Computed values

According to DFT-PBEsol, trigonal Pt<sub>2</sub>PdMn<sub>3</sub> (P3m1, No. 156) (in the ferromagnetic phase) has a magnetic moment of 1.6 μB per atom.
According to DFT-HSE06, Fe7Pb (I4/mmm) has a magnetic moment of 2.5 μB per atom.
At the DFT-PBEsol level, tetragonal Mn<sub>7</sub>Pt (P4/mmm, No. 123) (remark: not the ground state; doubtful) shows a magnetic moment of 0.3 μB per atom.
According to DFT-PBEsol, Ti2Cr2CN3 (Cmm2) has a magnetic moment of 0.0 μB per atom.
At the WC level, orthorhombic MnPt<sub>2</sub>Al (Cmmm, No. 65) (ε<sub>biax</sub> = +1% in the (010) plane) (remark: not the ground state) shows a magnetic moment of 1.1 μB per atom.
According to WC, MnB2 (P6/mmm) (remark: not the ground state) has a magnetic moment of 0.6 μB per atom. Measurements on it find a saturation moment per atom of 0.19 μB (per Mn atom, corrected for Mn3B4 impurity).
At the DFT-PBEsol level, rhombohedral La<sub>2</sub>FeCdO<sub>6</sub> (R-3, No. 148) shows a magnetic moment of 0.2 μB per atom.
At the DFT-r2SCAN level, Co3GaAl2In (C2/m) (-4.5% biaxial strain in the (001) plane, other dimensions held) shows a magnetic moment of 0.2 μB per atom.